formula	space group	case	functional	result
trigonal WTiS3Te	P3m1, no. 156	-	PBE+D3(BJ)	density of states within about 0.2 eV of the Fermi energy 0.338 states/eV per atom; maximum site-projected spin moment 0.064 μ_B
orthorhombic Fe3Co5	Pmm2, no. 25	-0.75% uniaxial strain along [001]	DFT (PBE)	density of states within about 0.2 eV of the Fermi energy 0.875 states/eV per atom; DOS spin polarization near EF -64.76 %; maximum site-projected spin moment 2.743 μ_B; strain energy Es 0.584 meV atom⁻¹; uniaxial stress (+ tensile, − compressive) -1.944 GPa
rhombohedral Hf2NbMoC4	R3m, no. 160	-	rev-vdW-DF2	density of states within about 0.2 eV of the Fermi energy 0.327 states/eV per atom
Ba2Bi2Te5	P-3m1	-	DFT-LDA	density of states within about 0.2 eV of the Fermi energy 0.987 states/eV per atom
tetragonal Sc2Ni2Sn	P4/mbm, no. 127	+1.5% uniaxial strain along [001]	DFT-LDA	density of states within about 0.2 eV of the Fermi energy 0.702 states/eV per atom
orthorhombic Ta2NbSi6	C222, no. 21	-3% biaxial strain in the (001) plane	DFT-LDA	density of states within about 0.2 eV of the Fermi energy 0.410 states/eV per atom
cubic Ti3AlC	Pm-3m, no. 221	at 6 GPa	DFT (PBE)	density of states within about 0.2 eV of the Fermi energy 0.551 states/eV per atom
ThCr2Si2-type SrPd2Sb2	I4/mmm	-	rev-vdW-DF2	density of states within about 0.2 eV of the Fermi energy 0.374 states/eV per atom
tetragonal La6PbSn	P4/mmm, no. 123	-	DFT (r2SCAN)	density of states within about 0.2 eV of the Fermi energy 1.327 states/eV per atom
cubic Mg4VN4	P-43m, no. 215	+2.4% biaxial strain in the (001) plane, other dimensions held	DFT-LDA	density of states within about 0.2 eV of the Fermi energy 0.351 states/eV per atom; DOS spin polarization near EF 99.97 %; maximum site-projected spin moment 1.180 μ_B
monoclinic GaAlNP	Pm, no. 6	-	DFT (PBEsol)	density of states within about 0.2 eV of the Fermi energy 0.079 states/eV per atom
hexagonal CaHgGeSb2	P-6m2, no. 187	-1.6% biaxial strain in the (0001) plane	DFT (r2SCAN)	density of states within about 0.2 eV of the Fermi energy 0.450 states/eV per atom; strain energy Es -3.083 meV atom⁻¹; mean in-plane stress (negative in compression) 0.194 GPa